{"formula": "ordered Ge0.75Si0.25", "sg": "P2_1/m, no. 11", "case": "biaxial ε∥ = +2%, (001) plane", "xc": "CHGNet 0.3.0 (machine-learned potential)", "energy relative to the unstrained cell [meV/atom]": 1.816, "mean in-plane stress, positive in tension [GPa]": 0.671}
{"formula": "Sn5Ba3", "sg": "Cmcm, no. 63", "case": "biaxial ε∥ = +1%, (001) plane", "xc": "r2SCAN", "energy relative to the unstrained cell [meV/atom]": 1.184, "mean in-plane stress, positive in tension [GPa]": 0.645}
{"formula": "3R-tungsten disulfide", "sg": "R3m, no. 160", "case": "+1% uniaxial strain parallel to [1-100]", "xc": "r2SCAN+D3(BJ)", "energy relative to the unstrained cell [meV/atom]": 1.296, "uniaxial stress, positive in tension [GPa]": 2.349}
{"formula": "CdZn4O5", "sg": "Immm", "case": "+4.5% uniaxial strain along [010], other dimensions held", "xc": "SevenNet-l3i5 (machine-learned potential)", "energy relative to the unstrained cell [meV/atom]": 12.12, "uniaxial stress, positive in tension [GPa]": 7.224}